We ran B3PW91 on ScB3N4 (Amm2) (Imm2 atomic arrangement) (remark: doubtful: it includes the strain energy of another functional's geometry) and found that its relative energy vs. P-43m ordering is -225.2 meV atom⁻¹.

We ran HSE06 on HfAg3NaS4 (Imm2) and found that its relative energy vs. P-43m ordering is 43.31 meV atom⁻¹.

We ran PBEsol on TaAu3Se4 (P-42m) and found that its relative energy vs. P-43m ordering is 152.1 meV atom⁻¹.

We ran HSE06 on ZrAu3NaTe4 (P-42m) (remark: doubtful: it includes the strain energy of another functional's geometry) and found that its relative energy vs. P-43m ordering is 130.5 meV atom⁻¹.